Relaxed structures from a DFT study of interstitial W in BiSbTe3 (P2/m)

They can include metastable forms and reference structures, such as a clean host or a free molecule. Learned potentials proposed many of the starting structures, and made any amorphous part.

A periodic cell (Bi20Sb20Te60W, charge +3, atomic moments summing to 2.5 μB), relaxed in r2SCAN+rVV10:
101
Lattice="10.0357 4.3389 -10.3972 -2.5098 13.0166 10.3928 12.5419 4.3389 10.384" pbc="T T T"
Te 7.585 4.328 -6.673
Te 11.213 6.493 -6.64
Te 13.903 6.555 -3.782
Te 9.986 4.388 -3.689
Te 6.321 6.546 -3.726
Te 9.95 8.718 -3.67
Bi 12.549 8.71 -2.069
Bi 5.027 4.346 -2.029
Sb 8.743 6.533 -1.964
Sb 16.305 6.656 -1.984
Sb 8.864 10.896 -1.927
Te 15.079 8.676 -0.063
Te 3.785 2.167 0.042
Te 7.538 4.331 -0.011
Te 3.755 6.519 -0.007
Te 11.297 6.506 0.006
Te 7.514 8.692 0.01
Te 11.266 10.854 -0.048
Te 7.507 17.328 0.004
Te 7.581 13.023 0.067
Sb 13.777 15.269 1.945
Bi 10.086 4.363 1.968
Sb 6.309 6.49 1.966
Sb 13.823 6.538 1.983
Bi 10.024 8.678 2.028
Sb 21.348 10.784 1.971
Bi 17.615 13.03 1.974
Bi 9.982 17.341 2.026
Bi 2.504 4.312 2.065
Bi 2.455 8.634 2.085
Bi 17.544 8.697 2.084
Sb 6.275 10.812 2.063
Sb 13.833 10.907 2.054
Bi 10.015 13.018 2.092
Sb 6.276 15.171 2.052
Te 5.101 4.304 3.668
Te 8.732 6.478 3.726
Te 5.069 8.636 3.69
Te 12.612 8.69 3.673
Te 5.076 12.997 3.734
Te 12.647 13.037 3.686
Te 20.146 12.974 3.671
Te 16.305 15.256 3.732
Te 12.589 17.343 3.675
Te 1.149 6.464 3.779
Te 16.229 6.532 3.781
Te 8.725 10.824 3.783
Te 16.235 10.905 3.75
Te 8.714 15.179 3.787
Te 3.837 6.528 6.635
Te 11.358 6.454 6.629
Te 11.367 10.83 6.603
Te 3.829 10.861 6.605
Te 3.818 15.217 6.61
Te 11.395 15.205 6.619
Te 7.447 4.385 6.71
Te -0.044 8.693 6.713
Te 7.466 8.69 6.669
Te 14.981 8.669 6.709
Te 7.468 13.041 6.656
Te 14.974 12.979 6.719
Te 18.801 15.287 6.653
Te 15.159 17.357 6.697
Sb 13.759 6.45 8.327
Bi 10.051 8.663 8.297
Sb 6.267 10.866 8.337
Bi 2.528 13.021 8.301
Bi 10.062 13.025 8.281
Sb 6.268 15.228 8.328
Bi 10.089 17.406 8.31
Bi 9.978 4.328 8.404
Sb 6.245 6.574 8.409
Bi 2.56 8.697 8.363
Sb -1.233 10.767 8.442
Sb 13.772 10.822 8.4
Bi 17.508 12.998 8.413
Sb 13.781 15.061 8.439
Bi 17.538 17.329 8.624
Te 8.815 10.82 10.327
Te 4.962 13.014 10.326
Te 12.545 13.042 10.342
Te 8.809 15.219 10.317
Te 8.779 6.511 10.388
Te 5.034 8.707 10.384
Te 12.515 8.683 10.443
Te 1.253 10.85 10.392
Te 12.541 17.336 10.434
Te 16.27 19.558 10.448
Te 16.277 15.159 10.462
Bi 7.548 13.048 12.153
Sb 3.679 15.142 12.316
Sb 11.307 15.318 12.335
Sb 11.289 10.703 12.363
Bi 15.025 17.352 12.494
Te 9.929 13.02 14.075
Te 6.279 15.095 14.12
Te 10.109 17.401 14.057
Te 13.691 15.173 14.157
W 7.522 13.018 15.578
Te 8.774 15.114 17.044
Te 12.44 17.338 17.089

A periodic cell (Bi10Sb10Te30W, charge +3, atomic moments summing to 2.3 μB), relaxed in r2SCAN+rVV10 with forces of up to 0.11 eV/Å left:
51
Lattice="-7.5259 8.6777 0.0044 5.0161 4.3389 10.3884 2.5098 8.6777 -10.3928" pbc="T T T"
Sb 1.212 10.84 -8.403
Bi -2.489 13.081 -8.357
Te 0.056 8.677 -6.725
Te 0.078 13 -6.688
Te -3.808 15.24 -6.656
Te 3.655 10.806 -6.561
Te -1.202 10.779 -3.887
Te -1.199 15.258 -3.884
Te -1.229 6.521 -3.751
Te 2.424 8.701 -3.75
Te -5.145 13.021 -3.813
Te 2.41 13.038 -3.694
Bi -2.479 13.002 -2.344
Sb 1.218 6.445 -2.095
Sb 1.251 10.8 -2.062
Sb -6.341 10.856 -2.056
Sb 1.224 15.211 -2.058
Bi -2.499 17.331 -2.072
Bi -2.467 8.703 -2.026
Bi 4.991 13.008 -2.004
Te -0.036 4.379 -0.052
Te -0.072 13.025 -0.059
Te 0.006 0.025 -0.014
Te -3.772 6.544 0.015
Te 0.038 8.629 -0.018
Te 3.721 10.825 -0.021
Te -3.693 10.975 -0.008
Te -3.713 15.063 0.007
Te 3.724 15.201 -0.018
Te -0.018 17.355 0.018
W -2.413 13.045 1.458
Sb -1.304 6.494 2.002
Bi 2.528 8.633 2.036
Bi -5.048 8.745 2.027
Sb -1.094 10.586 1.994
Sb 6.295 10.932 1.966
Bi 2.476 13.007 1.974
Bi 2.188 4.342 2.136
Sb -1.072 15.477 2.108
Te -2.443 8.667 3.713
Te 5.091 8.735 3.734
Te 1.249 10.822 3.75
Te 1.156 6.549 3.823
Te 1.252 15.19 3.802
Te -2.47 13.007 4.021
Te 3.77 6.528 6.644
Te -3.761 10.836 6.649
Te -0.104 8.707 6.673
Te -0.074 13.007 6.725
Bi 2.458 8.675 8.378
Sb -1.292 10.846 8.372

A periodic cell (Bi10Sb10Te30W, charge +2, atomic moments summing to 1.6 μB), relaxed in r2SCAN+rVV10:
51
Lattice="-7.5259 8.6777 0.0044 5.0161 4.3389 10.3884 2.5098 8.6777 -10.3928" pbc="T T T"
Sb 1.221 10.883 -8.391
Bi -2.503 13.091 -8.358
Te 0.09 8.66 -6.709
Te 0.087 13.024 -6.717
Te 3.669 10.917 -6.576
Te -3.85 15.151 -6.569
Te -1.183 6.441 -3.882
Te -1.22 10.884 -3.888
Te 2.425 8.68 -3.707
Te -5.103 13.034 -3.73
Te 2.386 13.009 -3.726
Te -1.251 15.135 -3.738
Bi -2.512 8.642 -2.337
Sb 1.257 6.436 -2.056
Sb 1.228 10.84 -2.084
Bi -2.511 12.954 -2.055
Sb -6.309 10.789 -2.014
Bi 4.98 13.012 -2.02
Sb 1.229 15.161 -2.012
Bi -2.506 17.334 -2.007
Te 0.126 4.15 -0.139
Te 3.731 6.488 -0.03
Te -3.668 6.647 0.036
Te -0.116 8.677 0.004
Te -3.713 10.716 0.014
Te 3.732 10.85 -0.036
Te -0.001 13.023 -0.005
Te 3.758 15.211 -0.006
Te 0.014 17.35 -0.022
W -2.453 8.73 1.625
Sb -1.052 6.337 1.889
Bi 2.539 4.328 2.036
Bi 2.469 8.674 1.988
Sb 6.242 10.841 1.979
Bi 2.534 13.064 2.018
Sb -1.213 15.271 1.953
Bi -5.334 8.713 2.118
Sb -1.089 11.133 2.11
Te 5.092 8.686 3.648
Te 1.219 15.221 3.728
Te 1.26 6.509 3.755
Te 1.263 10.837 3.79
Te -2.434 13.086 3.755
Te -2.475 8.641 4.126
Te -0.106 12.935 6.528
Te 3.802 6.519 6.639
Te -3.741 10.868 6.639
Te -0.022 8.627 6.719
Sb -1.271 10.872 8.293
Bi 2.584 8.685 8.356
Te 4.976 4.335 10.264

A periodic cell (Bi10Sb10Te30W, charge +1, atomic moments summing to 0.8 μB), relaxed in r2SCAN+rVV10:
51
Lattice="-7.5259 8.6777 0.0044 5.0161 4.3389 10.3884 2.5098 8.6777 -10.3928" pbc="T T T"
Sb 1.22 10.853 -8.398
Bi -2.511 13.084 -8.376
Te 0.087 8.659 -6.729
Te 0.065 12.98 -6.719
Te 3.673 10.908 -6.567
Te -3.862 15.128 -6.573
Te -1.152 6.485 -3.877
Te -1.234 10.888 -3.869
Te 2.422 8.695 -3.697
Te -5.117 13.042 -3.71
Te 2.352 12.996 -3.716
Te -1.265 15.108 -3.716
Bi -2.524 8.647 -2.331
Sb 1.217 10.857 -2.056
Sb 1.237 6.447 -2.039
Sb -6.318 10.799 -2.007
Bi -2.517 12.954 -2.016
Bi 4.998 13.017 -2.019
Sb 1.239 15.15 -1.993
Bi -2.511 17.333 -2.01
Te 0.139 4.152 -0.144
Te 0.076 13.169 -0.124
Te 3.744 6.491 -0.021
Te -3.677 6.653 0.041
Te 3.72 10.847 -0.046
Te 3.775 15.236 -0.038
Te 0.027 17.38 -0.049
Te -0.154 8.676 0.052
Te -3.684 10.701 0.073
W -2.49 8.667 1.763
Sb -1.075 6.317 1.906
Bi 2.452 8.683 2.008
Sb 6.246 10.83 1.958
Sb -1.106 11.059 1.995
Bi 2.499 13.045 2.004
Sb -1.22 15.25 1.956
Bi 2.554 4.32 2.06
Bi -5.332 8.69 2.122
Te 5.093 8.687 3.646
Te -2.412 13.057 3.742
Te 1.213 15.204 3.718
Te 1.256 6.506 3.766
Te 1.269 10.845 3.771
Te -2.457 8.596 4.221
Te -0.096 12.986 6.49
Te 3.808 6.54 6.65
Te 0.054 8.732 6.648
Te -3.739 10.873 6.614
Sb -1.231 10.853 8.223
Bi 2.569 8.704 8.362
Te 4.955 4.322 10.251

A periodic cell (Bi20Sb20Te60W, charge +1, atomic moments summing to 0.8 μB), relaxed in r2SCAN+rVV10:
101
Lattice="10.0357 4.3389 -10.3972 -2.5098 13.0166 10.3928 12.5419 4.3389 10.384" pbc="T T T"
Te 7.635 4.323 -6.752
Te 11.249 6.469 -6.674
Te 6.361 6.51 -3.766
Te 13.877 6.484 -3.779
Te 10.007 4.339 -3.718
Te 10 8.672 -3.721
Bi 12.581 8.667 -2.068
Bi 5.065 4.346 -2.026
Sb 8.805 6.497 -2.035
Sb 16.308 6.505 -2.02
Sb 8.808 10.838 -2.025
Te 3.781 2.149 -0.055
Te 7.575 4.312 -0.035
Te 3.75 6.493 -0.019
Te 11.331 6.473 -0.036
Te 7.55 8.656 -0.031
Te 15.086 8.678 -0.038
Te 11.319 10.832 -0.049
Te 7.543 12.999 -0.039
Sb 6.31 10.827 1.919
Sb 13.858 10.869 1.937
Sb 6.321 15.172 1.929
Sb 13.818 15.165 1.942
Bi 2.532 4.307 2.021
Bi 10.062 4.297 2.007
Sb 6.311 6.502 1.961
Sb 13.844 6.567 1.957
Bi 2.502 8.652 2.017
Bi 10.048 8.653 1.977
Bi 17.586 8.7 1.993
Sb 21.362 10.815 1.954
Bi 10.037 13.003 1.966
Bi 17.613 13.07 2.036
Bi 10.051 17.342 1.973
Te 5.11 8.648 3.631
Te 12.643 8.685 3.634
Te 5.129 12.998 3.637
Te 12.626 13.009 3.626
Te 12.626 17.338 3.631
Te 5.105 4.309 3.654
Te 8.745 6.484 3.702
Te 16.283 6.519 3.719
Te 8.73 10.82 3.686
Te 16.275 10.871 3.703
Te 20.175 12.98 3.693
Te 8.74 15.165 3.69
Te 1.277 6.477 3.785
Te 16.22 15.144 3.781
Te 11.396 10.824 6.523
Te 11.391 15.225 6.516
Te 3.873 6.498 6.619
Te 11.343 6.543 6.612
Te 3.896 10.827 6.608
Te 7.465 13.024 6.595
Te 3.873 15.214 6.62
Te 18.876 15.152 6.638
Te 7.49 4.377 6.667
Te 0.038 8.638 6.693
Te 7.5 8.694 6.67
Te 15.022 8.706 6.68
Te 15.002 13.023 6.663
Te 15.001 17.356 6.675
Bi 10.089 13.025 8.109
Sb 6.303 6.517 8.349
Bi 10.1 8.692 8.321
Sb 13.796 10.808 8.334
Sb -1.217 10.882 8.306
Sb 6.272 10.881 8.326
Bi 2.506 13.006 8.277
Sb 13.805 15.207 8.314
Bi 10.078 17.34 8.323
Bi 10.042 4.386 8.359
Sb 13.812 6.509 8.366
Bi 2.59 8.659 8.375
Bi 17.563 12.985 8.358
Sb 6.261 15.157 8.351
Bi 17.588 17.346 8.351
Te 12.659 8.528 10.217
Te 4.899 13.021 10.239
Te 1.273 10.843 10.332
Te 12.602 17.408 10.317
Te 8.803 6.563 10.373
Te 5.097 8.7 10.371
Te 12.448 13.019 10.414
Te 8.887 15.058 10.428
Te 16.288 15.168 10.351
Te 16.318 19.53 10.352
Te 8.911 11.006 10.455
W 10.152 13.091 12.127
Sb 11.465 10.667 12.343
Sb 3.775 15.189 12.346
Bi 7.272 13.013 12.394
Bi 15.119 17.374 12.392
Sb 11.517 15.446 12.501
Te 10.098 17.429 14.115
Te 6.18 15.222 14.167
Te 13.874 15.178 14.199
Te 10.06 13.063 14.591
Te 8.793 15.23 17.031
Te 12.467 17.259 16.962
Te 10.068 17.34 20.718

A periodic cell (Bi10Sb10Te30W, charge +6), relaxed in HSE06:
51
Lattice="-7.5259 8.6777 0.0044 5.0161 4.3389 10.3884 2.5098 8.6777 -10.3928" pbc="T T T"
Sb 0.938 10.757 -8.537
Bi -2.604 13.112 -8.187
Te 0.018 8.683 -6.706
Te 0.1 12.937 -6.749
Te -3.876 15.266 -6.625
Te 3.737 10.8 -6.522
Te -1.194 6.512 -3.825
Te -1.193 10.838 -3.79
Te -1.282 15.219 -3.788
Te 2.407 8.677 -3.698
Te -5.118 12.995 -3.746
Te 2.389 13.092 -3.676
Te -1.202 19.508 -3.355
Sb 1.249 6.434 -2.161
Sb 1.112 15.215 -2.197
Bi -2.369 8.702 -2.074
Sb -6.28 10.735 -2.133
Bi -2.531 12.937 -2.083
Sb 1.244 10.861 -2.017
Bi 4.815 13.2 -1.861
Bi -2.722 17.154 -1.9
Te -3.771 10.85 -0.068
Te -3.747 6.497 0.026
Te 0.024 8.699 -0.032
Te 3.729 10.867 -0.004
Te -0.01 12.966 -0.004
Te -3.787 15.115 0.014
Te -0.038 4.401 0.05
Te 3.714 15.24 0.068
Te -0.038 17.332 0.104
Sb -1.084 10.806 1.618
Bi -5.117 8.576 1.822
Bi 2.505 4.328 1.892
Sb -1.056 6.253 1.948
Sb 6.216 10.921 1.989
Sb -1.106 15.48 1.959
Bi 2.551 8.69 2.071
Bi 2.402 12.981 2.113
Te 1.266 6.437 3.707
Te 5.131 8.749 3.688
Te 1.142 10.79 3.691
Te -2.61 8.803 3.788
Te -2.462 12.884 3.848
Te 1.179 15.213 3.815
W -3.837 10.877 4.539
Te 3.774 6.48 6.623
Te -0.084 8.718 6.691
Te -0.064 12.976 6.67
Bi 2.565 8.676 8.212
Sb -0.937 10.889 8.487
Te -2.523 13.004 10.34

A periodic cell (Bi10Sb10Te30W, charge +5, net moment 1 μB), relaxed in HSE06:
51
Lattice="-7.5259 8.6777 0.0044 5.0161 4.3389 10.3884 2.5098 8.6777 -10.3928" pbc="T T T"
Te 2.473 8.624 -10.243
Bi -2.512 13.166 -8.367
Sb 1.2 10.901 -8.33
Te 0.085 8.688 -6.663
Te 3.684 10.888 -6.561
Te 0.031 13.023 -6.644
Te -3.763 15.253 -6.557
Te -1.146 10.867 -3.752
Te -1.19 15.159 -3.751
Te -1.269 19.473 -3.751
Te -1.279 6.595 -3.715
Te 2.381 8.659 -3.701
Te 2.464 13.025 -3.668
Te -5.204 12.892 -3.552
Bi -2.517 17.247 -2.087
Sb 1.1 6.585 -2.012
Bi -2.472 8.836 -2.021
Sb 1.326 10.826 -2.049
Bi -2.38 12.974 -2.013
Sb 1.296 15.148 -1.985
Bi 5.002 12.879 -1.942
Sb -6.269 10.948 -1.618
Te 0.022 17.425 -0.07
Te -3.775 6.503 0.046
Te 3.731 6.477 -0.021
Te -0.008 8.683 0.04
Te 3.761 10.867 0.036
Te 0.01 12.992 -0.04
Te 3.755 15.193 0.039
Te -0.021 4.375 0.117
Te -3.746 10.889 0.097
Sb -1.268 15.092 1.697
Bi 2.573 12.894 2.016
Bi 2.37 4.394 2.098
Sb -1.342 6.537 2.122
Bi 2.46 8.53 2.104
Sb -1.111 10.771 2.081
Sb 6.426 11.034 2.069
Bi -5.024 8.8 2.173
Te 5.19 8.459 3.646
Te -2.335 13.152 3.633
Te 1.029 15.184 3.668
Te 1.133 6.5 3.832
Te -2.394 8.706 3.776
Te 1.265 10.77 3.792
W -1.269 15.193 5.236
Te -0.099 8.682 6.744
Te 3.968 6.521 6.796
Te -0.186 13.248 6.816
Sb -1.425 10.676 8.395
Bi 2.431 8.814 8.457

A periodic cell (Bi10Sb10Te30W, charge +4, net moment 2 μB), relaxed in HSE06:
51
Lattice="-7.5259 8.6777 0.0044 5.0161 4.3389 10.3884 2.5098 8.6777 -10.3928" pbc="T T T"
Te 2.473 8.633 -10.247
Bi -2.524 13.155 -8.351
Sb 1.201 10.904 -8.341
Te 0.083 8.683 -6.684
Te 0.035 13.028 -6.651
Te 3.687 10.886 -6.571
Te -3.774 15.264 -6.567
Te -1.147 10.847 -3.751
Te -1.278 6.598 -3.689
Te 2.379 8.654 -3.693
Te 2.46 13.022 -3.659
Te -1.192 15.163 -3.74
Te -1.258 19.461 -3.736
Te -5.21 12.9 -3.554
Bi -2.536 17.246 -2.071
Sb 1.103 6.59 -2.005
Bi -2.479 8.835 -1.997
Sb 1.312 10.841 -2.014
Bi 5.006 12.884 -1.953
Bi -2.374 12.969 -2.025
Sb 1.297 15.148 -1.972
Sb -6.256 10.945 -1.639
Te 0.017 12.955 -0.07
Te 0.024 17.424 -0.063
Te -0.008 8.683 0.037
Te 3.755 10.865 0.026
Te -3.779 15.145 -0.007
Te 3.755 15.193 0.039
Te -0.026 4.402 0.143
Te -3.766 6.504 0.059
Te -3.767 10.901 0.086
Sb -1.273 15.094 1.712
Sb 6.431 11.043 2.039
Bi 2.561 12.905 2.01
Bi 2.367 4.402 2.11
Sb -1.33 6.52 2.092
Bi 2.47 8.529 2.083
Sb -1.111 10.766 2.071
Bi -5.009 8.8 2.16
Te 5.202 8.451 3.606
Te -2.332 13.144 3.629
Te 1.054 15.189 3.696
Te 1.141 6.52 3.836
Te -2.391 8.708 3.765
Te 1.263 10.768 3.765
W -1.282 15.192 5.242
Te 3.934 6.517 6.763
Te -0.095 8.689 6.768
Te -0.191 13.251 6.837
Sb -1.427 10.673 8.425
Bi 2.445 8.809 8.469

A periodic cell (Bi10Sb10Te30W, charge +3, net moment 3 μB), relaxed in HSE06:
51
Lattice="-7.5259 8.6777 0.0044 5.0161 4.3389 10.3884 2.5098 8.6777 -10.3928" pbc="T T T"
Te 2.453 8.72 -10.287
Sb 1.185 10.835 -8.318
Bi -2.502 13.114 -8.272
Te 0.03 8.667 -6.684
Te 0.089 13.028 -6.655
Te 3.635 10.826 -6.603
Te -3.848 15.199 -6.608
Te -1.174 6.509 -3.752
Te 2.431 8.674 -3.65
Te -1.232 10.797 -3.726
Te -1.272 15.086 -3.722
Te -5.172 12.997 -3.645
Te 2.373 12.996 -3.632
Bi -2.577 12.883 -2.059
Sb 1.28 6.522 -1.969
Bi -2.434 8.603 -2.017
Sb 1.265 10.778 -1.963
Bi 4.933 13.111 -1.973
Bi -2.517 17.216 -1.97
Sb -6.445 10.958 -1.911
Sb 1.055 14.978 -1.934
Te -0.018 4.331 0.011
Te 3.727 6.509 0.011
Te -0.016 8.624 -0.04
Te -3.795 10.799 0.017
Te 3.738 10.834 0.018
Te -0.011 13.042 -0.039
Te 3.743 15.156 0.014
Te -3.775 6.528 0.081
Te -0.056 17.279 0.122
Sb -1.287 10.814 1.889
Bi 2.52 8.569 1.989
Bi -5.183 8.705 2.019
Sb 6.208 10.879 2.044
Bi 2.476 13.126 1.99
Sb -1.109 15.354 2.022
Bi 2.442 4.195 2.058
Sb -1.147 6.484 2.096
Te -2.405 8.721 3.664
Te 5.086 8.675 3.681
Te 1.139 10.843 3.727
Te -2.399 12.86 3.666
Te 1.237 6.444 3.767
Te 1.224 15.235 3.783
W -1.253 10.818 5.198
Te 3.744 6.574 6.701
Te -3.627 10.818 6.743
Te -0.19 8.817 6.825
Te -0.211 12.881 6.82
Bi 2.494 8.807 8.329
Sb -1.278 10.884 8.666

A periodic cell (Bi10Sb10Te30W, charge +1, net moment 1 μB), relaxed in HSE06:
51
Lattice="-7.5259 8.6777 0.0044 5.0161 4.3389 10.3884 2.5098 8.6777 -10.3928" pbc="T T T"
Te 2.518 8.687 -10.365
Sb 1.225 10.798 -8.418
Bi -2.508 13.056 -8.328
Te 0.088 8.645 -6.758
Te 3.669 10.828 -6.663
Te 0.091 12.972 -6.73
Te -3.83 15.143 -6.656
Te -1.295 15.003 -3.76
Te -1.128 6.572 -3.732
Te 2.448 8.675 -3.686
Te -1.244 10.81 -3.732
Te 2.434 12.943 -3.706
Te -5.159 13.098 -3.601
Bi -2.538 8.615 -2.091
Sb 1.183 14.979 -2.074
Bi -2.45 17.223 -2.064
Sb 1.283 10.791 -2.003
Bi -2.552 12.919 -2.017
Bi 5.072 13.092 -2.027
Sb 1.26 6.607 -1.922
Sb -6.353 11.012 -1.874
Te 0.106 13.146 -0.16
Te -0.02 4.317 -0.083
Te 3.769 10.829 -0.053
Te 3.793 15.144 -0.114
Te -3.786 6.502 0.023
Te -3.742 15.212 -0.014
Te -0.014 17.29 0.034
Te -0.096 8.753 0.06
Te -3.722 10.818 0.149
Sb 6.293 10.844 1.932
Bi 2.446 4.269 2.037
Bi 2.487 8.627 1.96
Bi 2.514 13.063 1.991
Sb -1.159 15.3 2.018
Sb -1.255 6.582 2.084
Bi -4.968 8.686 2.094
Sb -1.16 11.166 2.104
Te 5.101 8.67 3.626
Te 1.178 6.5 3.723
Te 1.421 10.828 3.845
Te -2.544 13.12 3.85
Te 1.22 15.177 3.761
Te -2.489 8.436 3.999
W -1.227 10.78 4.732
Te -3.53 10.797 6.547
Te -0.194 8.925 6.571
Te -0.232 12.815 6.622
Te 3.839 6.596 6.667
Bi 2.481 8.759 8.236
Sb -1.262 10.85 8.511

A periodic cell (Bi10Sb10Te30W), relaxed in HSE06 with forces of up to 0.15 eV/Å left:
51
Lattice="-7.5259 8.6777 0.0044 5.0161 4.3389 10.3884 2.5098 8.6777 -10.3928" pbc="T T T"
Sb 1.23 10.853 -8.396
Bi -2.516 13.096 -8.381
Te 0.09 8.659 -6.766
Te 0.055 12.962 -6.748
Te 3.661 10.933 -6.605
Te -3.876 15.131 -6.626
Te -1.133 6.492 -3.841
Te -1.247 10.879 -3.831
Te 2.415 8.701 -3.674
Te -5.133 13.037 -3.66
Te 2.284 12.98 -3.683
Te -1.294 15.1 -3.686
Bi -2.537 8.639 -2.312
Sb 1.233 6.448 -2.034
Sb -6.322 10.804 -1.979
Sb 1.22 10.863 -2.042
Bi -2.523 12.952 -2.01
Bi 5.021 13.006 -2.008
Sb 1.231 15.124 -1.992
Bi -2.525 17.319 -1.997
Te 0.156 4.136 -0.161
Te 7.387 12.982 -0.177
Te 0.091 13.183 -0.153
Te 3.703 10.856 -0.063
Te 3.757 15.237 -0.067
Te 3.754 6.501 -0.018
Te 0.013 17.38 -0.038
Te -3.671 6.688 0.083
Te -0.179 8.677 0.07
Te -3.671 10.672 0.106
W -2.457 8.677 1.826
Sb -1.079 6.319 1.894
Sb 6.268 10.827 1.941
Bi 2.436 8.702 1.992
Sb -1.105 11.061 1.992
Bi 2.506 13.05 1.985
Sb -1.227 15.269 1.968
Bi 2.569 4.316 2.063
Bi -5.302 8.703 2.053
Te 5.087 8.691 3.612
Te 1.269 6.512 3.713
Te 1.283 10.872 3.743
Te -2.409 13.059 3.722
Te 1.211 15.203 3.685
Te -2.439 8.572 4.266
Te -0.064 12.941 6.495
Te 0.091 8.766 6.635
Te -3.698 10.851 6.64
Te 3.829 6.547 6.694
Sb -1.21 10.849 8.21
Bi 2.551 8.702 8.362

A periodic cell (Bi10Sb10Te30W, charge +2), relaxed in HSE06:
51
Lattice="-7.5259 8.6777 0.0044 5.0161 4.3389 10.3884 2.5098 8.6777 -10.3928" pbc="T T T"
Bi -2.558 12.919 -8.353
Sb 1.316 11.047 -8.348
Te 0.057 13.065 -6.689
Te 0.183 8.417 -6.632
Te -4.04 15.225 -6.569
W 1.225 6.577 -4.788
Te 2.456 8.876 -3.962
Te -1.374 6.509 -3.82
Te -5.076 12.967 -3.79
Te -1.224 10.867 -3.718
Te 2.378 13.022 -3.694
Te -1.196 15.184 -3.741
Sb 1.154 6.237 -2.098
Sb 1.207 10.772 -2.085
Bi 4.97 12.934 -2.094
Bi -2.541 8.727 -1.955
Sb -6.431 10.674 -1.974
Bi -2.445 13.093 -1.992
Sb 1.265 15.21 -2.015
Bi -2.519 17.321 -2.045
Te 3.707 6.542 -0.099
Te -0.028 17.316 -0.057
Te 0.039 8.65 0.02
Te -3.803 10.809 0.029
Te 3.769 10.84 -0.024
Te -0.114 4.225 0.135
Te -3.799 6.519 0.057
Te -0.02 13.036 0.09
Te 3.709 15.238 0.071
Sb 6.254 10.812 1.819
Sb -1.314 10.758 1.943
Sb -1.211 15.014 1.889
Sb -1.318 6.565 2.005
Bi 2.529 4.438 2.057
Bi 2.473 8.735 2.093
Bi -5.094 8.801 2.08
Bi 2.499 12.911 2.18
Te -2.475 8.667 3.703
Te 5.245 8.902 3.739
Te -2.413 12.982 3.654
Te 1.151 15.087 3.725
Te 1.247 2.333 3.767
Te 1.211 6.548 3.753
Te 1.113 10.804 3.766
Te 3.757 6.486 6.634
Te -3.717 10.853 6.647
Te -0.103 8.688 6.735
Te -0.111 13.005 6.767
Bi 2.474 8.581 8.409
Sb -1.284 10.812 8.436
Te 5.004 4.393 10.331

A periodic cell (Bi10Sb10Te30W, charge +2, net moment 2 μB), relaxed in HSE06:
51
Lattice="-7.5259 8.6777 0.0044 5.0161 4.3389 10.3884 2.5098 8.6777 -10.3928" pbc="T T T"
Sb 1.334 11.061 -8.354
Bi -2.555 12.919 -8.386
Te 0.155 8.458 -6.65
Te 0.054 13.068 -6.702
Te -3.987 15.224 -6.577
W 1.219 6.585 -4.843
Te 2.514 8.916 -3.938
Te -1.372 6.471 -3.791
Te -5.106 12.962 -3.764
Te -1.245 10.855 -3.721
Te 2.378 13.035 -3.688
Te -1.193 15.189 -3.735
Sb 1.178 6.267 -2.108
Sb 1.187 10.75 -2.125
Bi 4.964 12.919 -2.085
Sb -6.451 10.641 -1.954
Bi -2.484 13.1 -2.001
Sb 1.243 15.205 -2.008
Bi -2.525 17.336 -2.038
Bi -2.538 8.722 -1.939
Te 3.722 6.555 -0.094
Te -3.794 6.516 0.05
Te 0.025 8.666 0.025
Te -3.788 10.812 0.028
Te 3.76 10.841 -0.026
Te -0.026 17.332 -0.045
Te -0.095 4.249 0.131
Te -0.023 13.032 0.078
Te 3.716 15.217 0.072
Sb -1.302 10.76 1.93
Sb 6.244 10.794 1.855
Sb -1.201 15.004 1.891
Sb -1.323 6.564 1.998
Bi 2.539 4.457 2.061
Bi 2.462 8.736 2.087
Bi -5.086 8.8 2.061
Bi 2.495 12.883 2.165
Te 1.261 2.337 3.75
Te -2.474 8.679 3.689
Te 5.215 8.869 3.736
Te -2.403 12.979 3.653
Te 1.179 15.094 3.711
Te 1.199 6.555 3.753
Te 1.1 10.8 3.771
Te -3.708 10.859 6.647
Te 3.76 6.476 6.66
Te -0.103 8.68 6.756
Te -0.116 13.009 6.773
Sb -1.29 10.804 8.436
Bi 2.468 8.562 8.464
Te 5.002 4.392 10.333

A periodic cell (Bi10Sb10Te30W, charge +6), relaxed in DD-RSH-CAM:
51
Lattice="-7.5259 8.6777 0.0044 5.0161 4.3389 10.3884 2.5098 8.6777 -10.3928" pbc="T T T"
Sb 0.953 10.762 -8.535
Bi -2.596 13.11 -8.18
Te 0.027 8.684 -6.687
Te 0.108 12.943 -6.723
Te -3.871 15.267 -6.596
Te 3.715 10.779 -6.487
Te -1.2 6.511 -3.853
Te -1.2 10.839 -3.817
Te -5.12 12.995 -3.766
Te -1.291 15.223 -3.825
Te 2.405 8.688 -3.72
Te 2.386 13.088 -3.7
Te -1.198 19.515 -3.37
Sb 1.243 6.436 -2.162
Sb 1.11 15.215 -2.201
Bi -2.375 8.697 -2.084
Sb -6.282 10.737 -2.143
Bi -2.528 12.943 -2.095
Sb 1.239 10.864 -2.02
Bi 4.821 13.198 -1.873
Bi -2.713 17.16 -1.911
Te -3.774 10.85 -0.073
Te -0.034 4.392 0.043
Te -3.731 6.487 0.029
Te 0.027 8.685 -0.03
Te 3.727 10.869 -0.003
Te -0.011 12.977 -0.006
Te -3.785 15.113 0.016
Te 3.694 15.245 0.065
Te -0.033 17.338 0.097
Sb -1.101 10.804 1.636
Bi -5.103 8.58 1.841
Bi 2.509 4.323 1.916
Sb -1.061 6.271 1.951
Sb 6.22 10.917 1.993
Sb -1.112 15.462 1.96
Bi 2.545 8.686 2.08
Bi 2.403 12.983 2.121
Te 1.272 6.437 3.743
Te 5.133 8.738 3.707
Te 1.138 10.788 3.722
Te -2.601 8.792 3.815
Te 1.179 15.207 3.842
Te -2.429 12.895 3.88
W -3.84 10.887 4.524
Te 3.771 6.477 6.589
Te -0.062 12.979 6.639
Te -0.093 8.723 6.662
Bi 2.559 8.675 8.207
Sb -0.951 10.889 8.479
Te 4.998 4.33 10.334
